First-principles data

We ran r²SCAN ΔSCF on r²SCAN+rVV10 geometries on a Mo atom (bonded to O and 4 Cl) of intact adsorbed MoOCl4 on Si(100)-(2×1) with the dangling bond of every dimer atom saturated by one H (0.85 nm⁻² coverage) (remark: its lab check passed, but had no case like this; partly dissociated, with a bond stretched by over 18%; its calibration, in a metal, may not carry over; at best metastable, as a reacted form is lower; a bond of the surface opens; less sure, as electrons probably drifted into a level that the hole pulls down; about the mean of a spin-split line; functionals disagree widely; less sure for a transition metal in a compound) and found that its binding energy E$_b$ of the molybdenum 3d5/2 level with respect to the vacuum level of the surface without adsorbates (calibrated to one measured line) is 235.16 eV.